Calculated properties

Q: What does GGA-PBE give for CuSbZr2O6 (P4/mmm, no. 123)?
A: The volume is 13.8 Å³/atom.

Q: What does r2SCAN meta-GGA give for ordered Zr0.5Hf0.5MoSi2 (Pmm2, no. 25)?
A: The formation energy is -0.29 eV/atom.